Simulation summary

compound; space group; case; method; result
2H-MoTe2; P63/mmc; As on Mo's site; r²SCAN+rVV10; "dNN(As–Te) at q = +1 2.70 Å; As displacement from the ideal lattice site, charge state +1 0.99 Å; dNN(As–Te) at q = 0 2.69 Å; As displacement from the ideal lattice site, charge state 0 0.96 Å; dNN(As–Te) at q = -1 2.69 Å; As displacement from the ideal lattice site, charge state -1 0.94 Å"
rhombohedral antimony telluride; -; interstitial arsenic; r²SCAN+rVV10; dNN(As–Te) at q = -1 2.56 Å
trigonal Te; P3121; interstitial As; HSE06; "dNN(As–Te) at q = +3 2.61 Å; dNN(As–Te) at q = +1 2.55 Å; dNN(As–Te) at q = 0 2.53 Å; dNN(As–Te) at q = -1 2.55 Å"